Q: What does DFT-r2SCAN give for an O atom (bonded to 3 In and 1 Ga; to 2 In and 1 Ga without the defect; 3.28 Å from the defect) at interstitial H (charge -1; as a hydroxyl; nearest metals Ga at 2.4 Å, In at 2.5 Å, In at 2.7 Å, In at 2.9 Å and In at 3.1 Å) in a-InGaZnO4 (remark: not checked against measurements; a learned potential made the glass; metals trap two of the electrons, and in HSE06 such forms are almost never as stable as charge +1; includes a lasting rearrangement of the glass; without the cell's charged background, about 0.2 eV higher per unit of positive charge; with the core hole its sign may differ)?
A: The O 1s binding energy shift in the initial-state approximation, relative to the O mean in the pristine film is 0.62 eV and the ΔEB(O 1s, initial state) with respect to the same site in the defect-free cell is 0.61 eV.

Q: What does HISS give for missing oxygen atom in amorphous In-Ga-Zn oxide with In, Ga and Zn in the atomic ratio 1:1:2 (162-atom sample no. 1, Fermi level at the conduction band minimum, against ½O2) (remark: a learned potential made the glass; not checked against measurements; corrected for the glass's own relaxation)?
A: The formation energy at the most stable site in charge state +2 is 3.73 eV.

Q: What does RPBE//rev-vdW-DF2 give for the (11-22) surface of vanadium disilicide (space group P6_222) (outer planes as cut: VSi2/Si/VSi/VSi2 at depths of 0.0/1.2/1.3/1.6 Å) (remark: not checked against measurements)?
A: The surface energy per unit area is 2.1 J/m2.

Task: estimate the r2SCAN on r2SCAN+rVV10 geometries result for the reaction Si-O + H2O → Si-OH + H-O of one molecule with one Si-O bond in Y2Si2O7 (amorphous) (mean over 2 typical bonds) (remark: barely checked against measurements; a learned potential made the glass; probably about 0.2 eV too low, to judge by coupled cluster on molecules; the search is unsure in glasses with a metal; many such bonds gave no path; the molecule may have easier ways to react; includes the molecule's move from another atom, where it may react more easily; at some sites a higher saddle may lie on the way).
Answer: ETS − E(lowest state of the molecule beside the bond) 1.07 eV

Task: estimate the scalar-relativistic Hartree-Fock result for a single gas-phase pair of neutral Cu and I atoms (lowest electronic state found, classical scattering by the repulsive part of the potential, by centre-of-mass energy) (remark: not checked against measurements).
Answer: momentum-transfer cross section at 100 eV 4.37 Å², momentum-transfer cross section at 300 eV 2.83 Å², momentum-transfer cross section at 1000 eV 1.59 Å² and momentum-transfer cross section at 3000 eV 0.833 Å²

Task: estimate the DFT-r2SCAN result for an Y-for-Al substitution in α-aluminum(III) oxide (net spin 1 μB at charge +1 and 0 μB at charge 0) (remark: one charge would lose its carrier to a band; depends on the cell's size; this method missed its lab check).
Answer: (+/0) level relative to the valence band maximum -0.07 eV and donor ionization energy (+/0) 7.22 eV

Task: estimate the a collision-limit estimate on ωB97M-V//PBE0-D3(BJ) result for the gas-phase reaction Te(NH2)2 → Te(NH2) + NH2 (remark: not checked against measurements).
Answer: maximum possible log10 k∞ at 200 °C, k∞ in s⁻¹ -6.9, maximum possible log10 k∞ at 300 °C, k∞ in s⁻¹ -2.6 and maximum possible log10 k∞ at 400 °C, k∞ in s⁻¹ 0.5

Task: estimate the RPBE//rev-vdW-DF2 result for the (213) surface of titanium trialuminide (space group I4/mmm) (outer planes as cut: Al/Al/Ti/Al at depths of 0.0/0.4/0.7/1.1 Å, axes: 3.8 × 3.8 × 8.6 Å) (remark: not checked against measurements).
Answer: E_vac − EF 3.9 eV